Simulation summary

the decomposition of surface-bound HCOOH to surface-bound HCOO and H on Mo(321) with 5.4 coadsorbed I atoms per nm² (surface cell area 1.11 nm²) was studied in harmonic transition-state theory on r2SCAN+rVV10//rev-vdW-DF2 (remark: the same calculation in rev-vdW-DF2 missed its lab check on clean surfaces' barriers; the layer rearranges into a higher form than its reference, and a lower one may exist), where its log10 of the forward rate constant in s⁻¹ (200 °C) equals 10.4, its log10 of the forward rate constant in s⁻¹ (300 °C) equals 10.9, its log10 of the forward rate constant in s⁻¹ (400 °C) equals 11.3 and its log10 of the backward rate constant in s⁻¹ (300 °C, per site at unit coverages) equals -0.6.
polar o-ZrO$_{2}$ with 12.5% of the cations replaced by Ce (Zr$_{28}$Ce$_{4}$O$_{64}$ SQS supercell, one configuration, matched to the polar phase's (001) plane at -2% biaxial strain, own lowest-energy orientation) was studied in r2SCAN+rVV10, where its effective coordination number of Ce equals 6.7, its mean bond length of Ce equals 2.269 Å, its effective coordination number of Zr equals 6.7, its mean bond length of Zr equals 2.147 Å, its effective coordination number of O equals 3.4 and its mean bond length of O equals 2.157 Å.
Within rev-vdW-DF2, the band of the Si-O stretch of O bonded to Ge and Si (mixed with the bend of OH bonded to Ge; Ge-O stretch of O bonded to Ge and Si; 2 modes per cell) at the reacting site before the step Ge-O-H* + HfCl4 → Ge-O-HfCl3* + HCl (earlier: GeCl4 binds at O-H and loses Cl as HCl, then H2O replaces the grafted group's Cl with OH, releasing HCl (three times)) on α-cristobalite SiO$_{2}$(101) surface with 4.9 single silanol groups per nm² (cell area 1.6 nm²) is found to have a mean length of the stretching bonds of 1.614 Å.
The recoil ejection of Cl from the surface of initially bare cubic TaN(100), then modified (added Cl: 2.6 per nm²) (primary knock-on atom Cl in the topmost position, 1 Cl–Ta bond to the slab, directed along the normal toward vacuum, 0.77 nm² cell, 0 K) was studied in r2SCAN molecular dynamics (remark: not checked against measurements; the fragment may still share charge with the slab where its flight was stopped; from the kinematics of one elastic head-on hit from behind, so not a sputtering threshold), where its minimum He ion energy to give the threshold recoil equals 12.3 eV, its minimum Ne ion energy to give the threshold recoil equals 4.87 eV, its minimum Ar ion energy to give the threshold recoil equals 4.52 eV, its minimum Kr ion energy to give the threshold recoil equals 5.39 eV, its minimum Xe ion energy to give the threshold recoil equals 6.72 eV and its minimum electron energy to give the threshold recoil equals 68.2 keV.
free-standing GeO$_{2}$ in the rutile structure (P42/mnm, (110) slab, thickness = 4 cation layers) (2×1 slab, coverage of 2 HF per 36 Å² on each face) was studied in r2SCAN on r2SCAN+rVV10 geometries (remark: not checked against measurements; sensitive to the arrangement of H), where its magnitude of the difference between its faces' vacuum levels equals 0.00 eV.
Within r²SCAN, an In atom (bonded to 6 O; 3.80 Å from the defect) at an O vacancy with one H 3.2 Å away (charge -1; as H on metal; the missing O was bonded to 1 In, 1 Ga and 1 Zn; the metals nearest to the vacant site are In at 1.7 Å, In at 2.0 Å, In at 2.3 Å, Zn at 2.3 Å and Zn at 3.7 Å) in amorphous In-Ga-Zn-O (In:Ga:Zn = 5:1:6) (remark: such values missed their lab check, which had only other elements; a learned potential made the glass; the structure isn't a minimum in HSE06; metals trap two of the electrons, and in HSE06 such forms are almost never as stable as charge +1; the sign means little, as η is near 1) is found to have a quadrupole coupling C_Q of ¹¹⁵In of 116 MHz and a field-gradient asymmetry η of 0.98.
the product complex of the gas-phase ligand exchange WOF4 + SiCl(CH3)3 → WOClF3 + SiF(CH3)3 (singlet) was studied in ωB97M-V//ωB97X-D3(BJ) (remark: not checked against measurements), where its enthalpy at 298 K relative to the separated reactants equals -71.8 kJ/mol.
Within rev-vdW-DF2, SiH3 adsorbed on Ru/Si-terminated CsCl-type RuSi(110) precovered with 6.2 CO per nm² (surface cell area 0.97 nm²) (remark: this method missed its lab check on clean surfaces) is found to have a formation energy (against SiH4(g) and H2(g)) of -1.03 eV and a change in adsorption energy from the clean surface (positive if weaker) of 0.31 eV.